First-principles data

Calculations on the potassium lanthanum zirconium oxide KLaZr2O6 (space group I-42m, no. 121) ((001) biaxial strain, ε∥ = -3.6%, ε⊥ = 0) with LAK yield a hole mass (harmonic mean over directions) of 1.288 m_e.

With DFT (PBEsol), we obtain for ordered Rb0.5Li0.5Se (space group P63/mmc, no. 194) (remark: doubtful) a hole mass (harmonic mean over directions) of 0.913 m_e.